Computed values

Within HSE06@PBE, a two-dimensional structure of GeBi₂Te₄ (uniaxially strained in-plane by -0.8%, normal to a shortest lattice vector) (remark: doubtful: the k-points may have missed a band edge, or a crossing of bands) is found to have a theoretical E_gap of 1.4 eV.
orthorhombic BP (boron phosphide) (Fmm2) was studied in vdW-DF-cx, where its theoretical E_gap equals 0.0 eV. When BP (zinc blende, F-43m) is measured, the band gap is 2.0 eV.